First-principles data

Crystal & Symmetry & System & Theory & Remark & Isotropic ¹⁴N hfcc [MHz] & ¹⁴N dipolar HFCC A$_{dip}$ (A∥ = A$_{iso}$ + 2A_dip) [MHz] \\
\hline
wurtzite aluminum nitride & P6$_{3}$mc & complex formed by H at an interstitial site and Zn at the Al position, charge -1, spin 1/2, about Cs symmetry, nucleus: N with 4 Al at 1.88 to 1.91 Å, 2.33 Å from the atom with the most spin & r2SCAN on HSE06 geometries & this charge is never the stable one; in a test radical the isotropic part was over 25% off the all-electron value & 9.95 & 3.06 \\